DFT results

formula, symmetry, case, method, remark, result
Pt4Te3Se, R3m, -, r2SCAN+D4, -, net magnetization 0.0 μ_B/atom
SnIn3Pt4Ti4Li3, R3m, -, HSE06 with spin-orbit coupling, -, minimum direct gap minus fundamental gap from HSE06 with spin-orbit coupling 0.15 eV; SOC-induced band gap narrowing (HSE06) 0.05 eV
TaHfSrTlO6, P4/nmm, -, r2SCAN, -, electronic dielectric permittivity εel (r2SCAN meta-GGA) 5.07
AlC2P, Pmc21, "temperature: 300, grain: 20", Boltzmann equation in r2SCAN, -, "mean κ_lat at T = 300 K obtained by solving the phonon Boltzmann equation with r2SCAN force constants 265.75 W m⁻¹ K⁻¹; κ_lat along the lowest-conductivity axis (T = 300 K, BTE, r²SCAN) 229.31 W m⁻¹ K⁻¹; κL,max/κL,min at 300 K (r2SCAN, BTE) 1.36; ⟨Γ/ω⟩ (phonon BTE, r2SCAN, 300 K) 0.20 %; relative coherence contribution to the lattice thermal conductivity at 300 K (BTE, r2SCAN) 0.00 %; r2SCAN orientationally averaged lattice thermal conductivity κ_lat for 20 nm grains at 300 K 24.4 W m⁻¹ K⁻¹"
Ag3Sn, P63/mmc, -, r2SCAN, -, "rms Fermi velocity 10.44 10⁵ m/s; ħω_p,a 6.11 eV; ωp (E ∥ b) 6.11 eV; ωp,c 6.51 eV"
TaS3, Pnma, -, r2SCAN, -, middle principal plasma frequency normalised by the highest 0.39; solar absorptance of a flat surface 55 %; luminous transmittance in daylight (10 nm film) 58 %; negative of the ratio of the real to the imaginary part of the permittivity at 633 nm 0.00; R at 633 nm 44 %; polarization-dependent reflectance difference (633 nm) 46 points
ThTl3, Pm-3m, -, PBEsol, -, ω_log 8.0 meV; London magnetic penetration depth of the defect-free crystal 36 nm; intrinsic coherence length ξ0 5239 nm; λ × mean-squared phonon energy 33 meV²
CsCl-type CuZr, -, -, G0W0 from r2SCAN, -, "G0W0 electron lifetime at 2 eV 4.2 fs; inelastic mean free path of electrons at 2 eV from one-shot GW 2.2 nm; inelastic mean free path of electrons at 5 eV from one-shot GW 0.7 nm; G0W0 quasiparticle lifetime of holes 2 eV below the Fermi level 4.7 fs; hole λ_inel (2 eV, G₀W₀) 2.1 nm"
B1 ScN, -, "temperature: 300, bands: hse06, carriers: holes, doping: 19", phonons at Γ and the response to a field (r2SCAN), -, zero-frequency dielectric constant ε(0) given to AMSET 50.0; polar phonon effective energy ħω_eff 81 meV
Ca2FeOsO6, P21, "gap: own, wavelength: 589, thickness: 50", "r2SCAN+U with independent particles and r2SCAN+U's gap, where absorption reaches 1 per μm", "by direct transitions alone, 0.09 eV above the indirect gap", photon energy at which the absorption coefficient reaches 1 μm⁻¹ 1.31 eV
BiSnLa, Cmcm, spin-orbit: if heavy, "Ziman's formula (on r2SCAN's electron-phonon coupling, with PBEsol's spin-orbit correction)", -, "temperature coefficient of the phonon-limited resistivity at 300 K (r2SCAN, with any spin-orbit correction) 0.343 % per K"
Al3Os2, I4/mmm, -, r2SCAN, -, electrical resistivity of a square nanowire 8 nm wide at 300 K (r2SCAN) 17.9 μΩ·cm
Fe2Co7Si3, Immm, -, r2SCAN, -, net magnetization 1.3 μ_B/atom
Y2SrH4O2, I4/mmm, -, r2SCAN, -, conduction-band density of states effective mass 2.26 m_0; hole density-of-states effective mass 0.43 m_0; minimum interband spacing to the next-higher band over near-edge electron states 1.19 eV; effective electron mass mn* in the direction of lowest mass 0.67 m_0; energy separation between the CBM and the opposite-spin conduction band edge 0.00 eV; CB to CB+1 separation ΔE at the CBM k-point 1.19 eV
CsWO3, Pm-3m, -, r2SCAN, -, D_calc 9.13 g/cc; decomposition energy (negative if stable) 330 meV per atom; atomisation energy per atom 5.42 eV/atom; Fermi-level density of states 0.22 per eV per atom
Cu3TaTe4, P-43m, temperature: 300, "derived from AMSET without the carriers' screening of phonons (r2SCAN's bands fitted to HSE06's, with spin-orbit coupling), and from the phonons' Boltzmann equation (r2SCAN)", -, maximum p-type thermoelectric figure of merit at 600 K (κL scaled from 300 K) 0.7